First-principles data

compound	system	theory	remark	result
the gas-phase reaction TiCp2Me2 + H2O → TiCp2Me(OH) + CH4	-	PBE0-D3(BJ)	not checked against measurements; the barrier from the reactants' complex may be much higher	enthalpy of activation at 298 K (one step, relative to separated reactants) 78.7 kJ/mol; single-step activation entropy from isolated reactants at T = 298 K, p = 1 bar -164 J/(mol K)
SiO2 on the polar faces of GaN	Ga atom (bonded to 1 H at 1.74 Å and 4 N at 1.97 to 2.08 Å; bonded to the added H; 1.2 Å into the GaN from the interface at the N face (000-1) of GaN) at interstitial H (charge -1; 2.0 Å into the GaN from the interface at the N face (000-1) of GaN) in a stack	HSE06 ΔSCF	atoms' shifts narrowly missed their lab check; one small model of the interface	Ga 2p XPS chemical shift relative to the average binding energy inside defect-free GaN -0.42 eV